Simulation summary

According to PBEsol, MnNiP₂S₆ (#5) (remark: doubtful: it includes the strain energy of another functional's geometry) has a formation energy of -0.33 eV/atom. At the PBE level, YAl2BN4 (Pm) shows a formation energy of -1.09 eV/atom. At the MACE-MPA-0 (machine-learned potential) level, RhBi2 (P21/c) shows a formation energy of -0.22 eV/atom. At the MACE-MPA-0 (machine-learned potential) level, ZrTiCu₂ (#99) shows a formation energy of -0.08 eV/atom. At the MACE-MPA-0 (machine-learned potential) level, BaCaHg₂O₄ (#123) shows a formation energy of -1.52 eV/atom. According to PBE, HfZrWNb₂N₅ (#44) has a formation energy of -1.08 eV/atom. According to PBE, Li₃CoAl₉Si₅ (#189) has a formation energy of -0.17 eV/atom. Experiment gives CaTl (Pm-3m) a formation enthalpy of -163.2 kJ/mol. According to r²SCAN, CsCl-type CaTl has a formation energy of -0.54 eV/atom. At the PBE level, Sn₃GeTe₄ (#221) shows a formation energy of -0.21 eV/atom. According to LDA, In₄Al₂P₃As₃ (#8) has a formation energy of -0.32 eV/atom. At the PET-MAD-S 1.6 (machine-learned potential) level, TiNbN₂ (#25) shows a formation energy of -1.59 eV/atom. According to PET-OMAD-S+D3(BJ) (machine-learned potential), B₃Al₄NAs₆ (#160) has a formation energy of -0.09 eV/atom. At the r2SCAN+rVV10 level, Co4SiGe (P-6m2) (remark: doubtful: it includes the strain energy of another functional's geometry) shows a formation energy of -0.07 eV/atom. At the r²SCAN level, SnSi₂O₆ (#5) (remark: doubtful: it includes the strain energy of another functional's geometry) shows a formation energy of -2.53 eV/atom. Measurements on ZnSiO3 (phase not stated) find a formation enthalpy of -1232 kJ/mol (298 K). According to r²SCAN, ZnSiO₃ (#44) has a formation energy of -2.29 eV/atom. At the revPBE level, Ba₂TiSnO₆ (#123) (remark: doubtful: it includes the strain energy of another functional's geometry) shows a formation energy of -2.42 eV/atom. According to PBE, Pt₂GeSi (#123) has a formation energy of -0.23 eV/atom. At the SevenNet-l3i5 (machine-learned potential) level, Mg2ZrTiO6 (Amm2) shows a formation energy of -2.73 eV/atom. According to optB88-vdW, WMoSSe₃ (#8) (remark: doubtful: it includes the strain energy of another functional's geometry) has a formation energy of -0.68 eV/atom. At the LDA level, HfPtS₄ (#10) (remark: doubtful: it includes the strain energy of another functional's geometry) shows a formation energy of -1.08 eV/atom. According to MACE-MPA-0 (machine-learned potential), SrScCuS₃ (#63) has a formation energy of -1.62 eV/atom. At the PBEsol level, LaRhGa₃ (#107) shows a formation energy of -0.72 eV/atom. According to PBE+D3(BJ), NbMoS4 (P-6m2) has a formation energy of -1.09 eV/atom. At the PBE level, Ba₇Fe₂Al₂Si₉ (#42) shows a formation energy of -0.34 eV/atom. At the LDA level, Mg₂ZnSe₂Te (#71) shows a formation energy of -0.85 eV/atom. According to PET-OMat-S (machine-learned potential), SnGeC₃ (#8) has a formation energy of 1.01 eV/atom. According to r2SCAN+rVV10, W₂Mo₂SeTe₇ (#6) has a formation energy of -0.23 eV/atom. At the PBEsol level, BPO4 (C2) shows a formation energy of -2.16 eV/atom. According to PBEsol, YGaN₂ (#166) has a formation energy of -0.94 eV/atom. According to rVV10, MoSiC2 (P63mc) (remark: doubtful: it includes the strain energy of another functional's geometry) has a formation energy of 0.28 eV/atom. At the RPBE level, CsAg4Se3 (P4/mmm) (remark: doubtful: it includes the strain energy of another functional's geometry) shows a formation energy of -0.24 eV/atom. According to PBE, Ba₃HfZr₂O₉ (#123) has a formation energy of -3.30 eV/atom.